First-principles data

Compound	Symmetry	Theory	Formation energy [eV per atom]	measured
BaAu2SnSi	P4/nmm, No. 129	r²SCAN	-0.56	-
Ca2MnAl2Si3O13	P2_1/m, No. 11	r2SCAN+U	-3.07	-
UTe2I2	C2/m, No. 12	r2SCAN+rVV10	-0.88	-
Ni2Pt2Cu	Immm	r²SCAN	-0.04	-
Fr2KSbI6	Fm-3m, No. 225	r2SCAN+rVV10	-1.17	-
K2UTiTe4	P2/m	r2SCAN+rVV10	-1.13	-
beta-K2SO4-type dirubidium molybdate	-	r²SCAN	-2.27	Rb2MoO4 (C2/m): formation enthalpy -1493.7 kJ/mol, or -2.2116 eV/atom
TiCrIr6	P-6m2, No. 187	r²SCAN	-0.48	-